amorphous In-Ga-Zn oxide (In:Ga:Zn = 5:1:3), O atom (bonded to 2 In and 2 Zn; 3.32 Å from the defect) at an O vacancy (charge +2; the missing O was bonded to 2 In and 1 Zn; nearest metals Zn at 2.0 Å, In at 2.4 Å, In at 2.5 Å, In at 3.4 Å and In at 3.5 Å) by r2SCAN (remark: not checked against measurements; a learned potential made the glass; without the cell's charged background, about 0.2 eV higher per unit of positive charge; with the core hole its sign may differ) => initial-state O 1s binding-energy shift (relative to its element's mean in the defect-free film) 0.31 eV, initial-state O 1s binding-energy shift (relative to the same atom without the defect) -0.01 eV